DFT results

transition-state theory on optB88-vdW//r2SCAN+rVV10 predicts that the reaction BuSH → SBu* + H* (by S-H scission; BuSH = butanethiol) on amorphous WO3 surface bearing 4.1 OH groups per square nanometer, a model of the native oxide on W metal (1.46 nm² supercell, gas pressure 10 Pa) (remark: r2SCAN+rVV10 missed its lab check on sticking probabilities; one patch of a glass that a learned potential made; with estimated vibrations) has a log10 of the rate constant of the reaction from the adsorbed state in s⁻¹ (250 °C) of 1.2.

RPBE//rev-vdW-DF2 predicts that AlHF2(a) → AlHF(a) + F(a) on the W(110) facet has an activation barrier from the adsorbed reactant of 0.51 eV and an energy of the transition state relative to the gas-phase reactant of -1.44 eV.

scalar-relativistic MP2 predicts that the Se + Tl system (two neutral atoms in free space) (lowest electronic state found, relative to the separated-atom limit) (remark: not checked against measurements; lacks spin-orbit coupling, which matters here) has an interaction energy (1.1 Å apart) of 146.9 eV, an interaction energy (1.2 Å apart) of 93.32 eV, an interaction energy (1.3 Å apart) of 59.74 eV, an interaction energy (1.4 Å apart) of 38.15 eV, an interaction energy (1.5 Å apart) of 24.01 eV and an interaction energy (1.6 Å apart) of 14.63 eV.

LAK on r2SCAN geometries predicts that a Ga atom (bonded to 4 O at 1.87 Å) in amorphous phase of In-Ga-Zn-O with 1:3:2 cation stoichiometry (quenched sample no. 7, free of defects) (remark: such values missed their lab check; a learned potential made the glass) has a quadrupole coupling C_Q of ⁷¹Ga of 34.9 MHz.

DD-PBE0 on HSE06 geometries predicts that Mo_{i} in Si (charge +1, spin 1/2, about C3v symmetry, nucleus: Si with 4 Si at 2.35 to 2.36 Å, 4.52 Å from the atom with the most spin, mean of 3 alike) (remark: sensitive to the k-mesh) has a net spin on the atom (in its Voronoi cell) of 0.002 electrons.

HSE gives the (P_{Si}–H_{i}) defect complex in zincblende GeSi (an ordered alloy, charge +1, spin 1/2, about C3v symmetry, nucleus: Ge with 1 H at 1.85 Å and 3 Si at 2.36 Å, with the most spin) (remark: this charge is never the stable one; the isotropic part lacks core polarization) an isotropic ⁷³Ge hyperfine coupling a of -38.3 MHz and an axial ⁷³Ge hyperfine coupling b (A∥ = a + 2b) of -22.8 MHz.

r²SCAN predicts that a metal with a share of the trapped electrons at interstitial H (charge -1; with two electrons trapped on metals) in amorphous InGaZnO4 (cooled at 3 K/ps) (remark: such values missed their lab check, which had only other elements; a learned potential made the glass; some sites may ionize in a larger cell; some sites aren't minima in HSE06; most sites include a lasting rearrangement of the glass; most sites are probably less stable than at charge +1) has a size of the quadrupole coupling C_Q of ¹¹⁵In (mean over the 6 sites where it's bonded to 5 O) of 229 MHz.

LDA gives a 5-layer stack of WSe2 in AbA BcB CbC BaB AbA stacking (sites lettered from the bottom, anions in capitals) (remark: not checked against measurements) a lattice constant (fixed at the lone layer's) of 3.252 Å, an electrostatic potential step (vacuum above minus below) of -131.6 mV and an out-of-plane 2D polarization (positive upward) of -1.165 pC/m.

r2SCAN+rVV10 gives one Ar atom in amorphous-phase Si3N4 (at the migration bottleneck of one glass model, inside a ring with 7 Si and 7 N members, centred 1.15 Å from the nearest atom before gas insertion, tightest contact 2.51 Å from guest Ar to host N) (remark: not checked against measurements; a learned potential made the glass; bonds of the glass change; a lower path may be missing) a barrier to permeation (highest point of the easiest path through the glass, relative to the free gas) of 7.23 eV, a barrier to diffusion (highest point of the easiest path through the glass, relative to the lowest site) of 6.11 eV and a zero-point correction to the barrier to permeation of 0.04 eV.

rev-vdW-DF2//PBE0-D3(BJ) predicts that the gas-phase reaction CH3N(CH3)CH2CH2NCH2 → CH3N(CH3)CHCH2 + CH2NH (remark: not checked against measurements) has a reaction enthalpy at 298 K of 50.8 kJ/mol.

RPBE//r2SCAN+rVV10 predicts that the reaction Co(CH3)2* → Co vacancy + Co(CH3)2(g) at a top Co atom (originally bonded to 5 Cl) on CoCl2(10-14) (1.49 nm² surface cell) (remark: not checked against measurements; its electronic state is in doubt) has a desorption energy of the etch product of 1.39 eV.

ωB97M-V//ωB97X-D3(BJ) gives the gas-phase dissociation ZnEt(SMe) → Zn(SMe) + C2H5 (remark: not checked against measurements) a bond dissociation energy at 0 K of 2.84 eV.